crystal & space group & case & method & result \\
\hline
intermetallic IrPtAl$_{2}$ & P4/mmm, #123 & biaxial ε$_{∥}$ = +1%, (001) plane & DFT (PBE) & lowest optical phonon at the zone centre (negative if imaginary) 54.48 cm⁻¹ \\
TiTaN$_{2}$ (titanium tantalum nitride) & P$\bar{3}$m1, #164 & - & DFT (PBE) & lowest optical phonon at the zone centre (negative if imaginary) 186.5 cm⁻¹ \\
2H-silicon carbide & P6$_{3}$mc, #186 & -1.5% axial strain in the [0001] direction & non-SCC DFTB (tight binding) & lowest optical phonon at the zone centre (negative if imaginary) 273.9 cm⁻¹ \\
intermetallic Ag$_{3}$Cu$_{2}$CoSn$_{2}$ & R3m, #160 & - & MACE-MPA-0 (machine-learned potential) & lowest optical phonon at the zone centre (negative if imaginary) 23.84 cm⁻¹ \\
Ga3Al5N3As5 & Cm & - & PET-OMat-S (machine-learned potential) & lowest optical phonon at the zone centre (negative if imaginary) 56.18 cm⁻¹ \\
rutile tin dioxide & - & (110) biaxial strain, ε$_{∥}$ = +2.4%, ε$_{⊥}$ = 0 & PET-MAD-S 1.6 (machine-learned potential) & lowest optical phonon at the zone centre (negative if imaginary) 139.3 cm⁻¹ \\
BN & - & sheet, +0.8% biaxial strain in its plane & DFT (PBEsol) & lowest optical phonon at the zone centre (negative if imaginary) 802.9 cm⁻¹ \\
GaSc$_{3}$AlN$_{5}$ (gallium scandium aluminum nitride) & Cm, #8 & - & PET-OMAD-S (machine-learned potential) & lowest optical phonon at the zone centre (negative if imaginary) 130.1 cm⁻¹ \\
CaSc$_{2}$Ge$_{2}$ (calcium scandium germanide) & P4mm, #99 & - & PET-OMAD-S (machine-learned potential) & lowest optical phonon at the zone centre (negative if imaginary) 70.47 cm⁻¹ \\
1T-titanium diselenide & - & - & PBE+D3(BJ) & lowest optical phonon at the zone centre (negative if imaginary) 140.3 cm⁻¹ \\
AlIn$_{2}$P$_{2}$As & I$\bar{4}$m2, #119 & - & DFT (PBE) & lowest optical phonon at the zone centre (negative if imaginary) 54.71 cm⁻¹ \\
WAl$_{2}$B$_{2}$ (tungsten aluminum boride) & Imm2, #44 & - & PET-OMat-S (machine-learned potential) & lowest optical phonon at the zone centre (negative if imaginary) 150.5 cm⁻¹ \\
SnSiGe$_{2}$O$_{8}$ & P2/m, #10 & shear strain of +1.12% between the [001] and [010] directions & rigid-ion Morse (force field) & lowest optical phonon at the zone centre (negative if imaginary) -118.0 cm⁻¹ \\
PbSnO$_{2}$ (lead tin oxide) & - & free-standing 2D crystal, +2% in-plane biaxial strain & DFT (PBE) & lowest optical phonon at the zone centre (negative if imaginary) 86.18 cm⁻¹ \\
TiSi & Cmmm & - & DFT (PBE) & lowest optical phonon at the zone centre (negative if imaginary) 115.6 cm⁻¹ \\
thortveitite-type indium germanate & C2/m, #12 & - & DFT (PBEsol) & lowest optical phonon at the zone centre (negative if imaginary) -54.97 cm⁻¹; mean electronic relative permittivity 3.940; long-wavelength refractive index (mean over directions) 1.985 \\
NaRuO$_{2}$ (sodium ruthenium oxide) & R$\bar{3}$m, #166 & -4.5% axial strain in the [0001] direction & DFT (PBE) & lowest optical phonon at the zone centre (negative if imaginary) 184.1 cm⁻¹ \\
intermetallic CaPb$_{3}$ & Pm$\bar{3}$m, #221 & - & DFT (PBEsol) & lowest optical phonon at the zone centre (negative if imaginary) 42.71 cm⁻¹ \\
ordered In$_{0.5}$Ga$_{0.5}$P & P3m1, #156 & biaxial ε$_{∥}$ = -3%, (0001) plane & DFT (PBEsol) & lowest optical phonon at the zone centre (negative if imaginary) 42.37 cm⁻¹ \\
Sr$_{2}$CaGa$_{3}$Si$_{3}$H$_{3}$ & R3, #146 & - & DFT (PBEsol) & lowest optical phonon at the zone centre (negative if imaginary) 98.16 cm⁻¹ \\
hexagonal Li3P & P63/mmc & - & DFT (PBE) & lowest optical phonon at the zone centre (negative if imaginary) 126.9 cm⁻¹ \\
ordered Ge$_{0.25}$Si$_{0.75}$ & Pmn2$_{1}$, #31 & (010) biaxial strain, ε$_{∥}$ = +3%, ε$_{⊥}$ = 0 & GFN1-xTB (tight binding) & lowest optical phonon at the zone centre (negative if imaginary) 86.54 cm⁻¹ \\
ordered Cd$_{0.5}$Zn$_{0.5}$O & R3m, #160 & biaxial ε$_{∥}$ = +2%, (0001) plane & DFT (PBEsol) & lowest optical phonon at the zone centre (negative if imaginary) 63.55 cm⁻¹ \\
Au5Sb & R32 & - & PET-OMat-S (machine-learned potential) & lowest optical phonon at the zone centre (negative if imaginary) 26.85 cm⁻¹ \\
ordered Hf$_{0.5}$Ti$_{0.5}$N & P4/mmm, #123 & +1.6% axial strain in the [110] direction & PET-OMat-S (machine-learned potential) & lowest optical phonon at the zone centre (negative if imaginary) 188.6 cm⁻¹ \\
B2 LiAg & - & +1% axial strain in the [110] direction & DFT (PBEsol) & lowest optical phonon at the zone centre (negative if imaginary) 334.9 cm⁻¹ \\
chalcopyrite copper aluminum ditelluride & - & +2.4% strain along the [110] axis, no transverse cell relaxation & SevenNet-l3i5 (machine-learned potential) & lowest optical phonon at the zone centre (negative if imaginary) 58.44 cm⁻¹ \\
Fe3Co4Ni2Ga3 & P-3m1 & - & PET-OMat-S (machine-learned potential) & lowest optical phonon at the zone centre (negative if imaginary) 76.71 cm⁻¹ \\
ordered MgS$_{0.25}$Te$_{0.75}$ & P$\bar{4}$m2, #115 & - & PET-OMat-S (machine-learned potential) & lowest optical phonon at the zone centre (negative if imaginary) 44.58 cm⁻¹ \\
ordered HgS$_{0.5}$Se$_{0.5}$ & R3m, #160 & in the Cd$_{2}$SSe lattice & DFT (PBEsol) & lowest optical phonon at the zone centre (negative if imaginary) 18.78 cm⁻¹ \\
LaIrSi$_{3}$ (lanthanum iridium silicide) & I4mm, #107 & biaxial ε$_{∥}$ = -2%, (001) plane & PET-OMat-S (machine-learned potential) & lowest optical phonon at the zone centre (negative if imaginary) 117.1 cm⁻¹ \\
NaZnP (sodium zinc phosphide) & P4/nmm, #129 & -3% axial strain in the [001] direction & DFT (PBEsol) & lowest optical phonon at the zone centre (negative if imaginary) 106.4 cm⁻¹ \\